[HSE12s] Fe2SrBaS6 (Fm-3m, #225): calculated bandgap energy = 0.00 eV